Simulation summary

| formula | space group | case | functional | DOS within ~0.4 eV of EF [states/eV per atom] |
|---|---|---|---|---|
| OsRuSiTi | F-43m | Nb at the Ti position, 12.5% Nb substitution | DFT (PBEsol) | 0.319 |